Calculated properties

amorphous InGaZnO4 (cooled at 270 K/ps), O atom (bonded to 1 In and 2 Ga; 3.90 Å from the defect) at interstitial H (charge +1; as a hydroxyl; nearest metals Ga at 2.5 Å, Zn at 2.5 Å, Ga at 2.7 Å, Ga at 3.4 Å and In at 3.4 Å) by r2SCAN (remark: such values missed their lab check; a learned potential made the glass; the sign means little, as η is near 1) → ¹⁷O QCC (C_Q) 4.59 MHz, asymmetry parameter η of the electric field gradient tensor 0.95